Computed values

Calculations on WTeCl9 (P-1) with r²SCAN+U+rVV10 yield an energy above hull of 6 meV/atom and a density of 3.55 g/cm³.
Calculations on C12H4CoS12 (P-1) with r²SCAN+rVV10 yield an electrons per atom (filled shells, Co 3d) of 7.7, a band centre from the Fermi level (filled shells, Co 3d) of -2.14 eV, an electrons per atom (filled shells, C 2p) of 3.1, an electrons per atom (filled shells, H 1s) of 0.6, a band centre from the Fermi level (filled shells, H 1s) of -8.58 eV and an electrons per atom (filled shells, S 3p) of 4.0.
With r2SCAN, we obtain for Hf2LiN3 (Cmcm) an energy of formation of -1.66 eV per atom.
With r2SCAN, we obtain for HfZrTi (P63/mmc) a mean Bader charge (Hf) of 0.26 e, a mean Bader charge (Zr) of -0.17 e and a mean Bader charge (Ti) of -0.09 e.
Calculations on Cu2SrAs2 (P4/nmm) with r2SCAN yield an interband ε2 (0.5 eV) of 49, an interband ε2 (0.75 eV) of 27, an interband ε2 (1 eV) of 13, an interband ε2 (1.25 eV) of 6.0, an interband ε2 (1.5 eV) of 4.3 and an interband ε2 (2 eV) of 3.5.
Calculations on V12RuSi3 (Pmmm) with r2SCAN yield a mean Bader basin volume (V) of 11.1 Å³, a mean Bader basin volume (Ru) of 20.0 Å³ and a mean Bader basin volume (Si) of 17.7 Å³.
With r²SCAN+U, we obtain for weberite GaNiNa2F7 a gap slope with pressure of 17.9 meV/GPa, a computed gap slope with log volume of -1.24 eV, a computed least direct gap slope with log volume of -1.24 eV, a log moment slope with log volume of -0.02 and a hydrostatic bulk modulus of 69.2 GPa.
With r2SCAN, we obtain for Np2NaF8 (P-1) a sizes of spin moments (with spin-orbit coupling, Np) of 2.92 μB and a net spin moment (with spin-orbit coupling) of 6.74 μB per formula unit.